Calculated properties

Within a hydrogen-like model (on r2SCAN+rVV10's band mass), interstitial Ag in β-As2Te3 (R-3m) (remark: a hydrogen-like estimate) is found to have a defect's donor level, below the conduction-band bottom of 0.00 eV and a defect's deepest level, from the nearer band edge of 0.00 eV.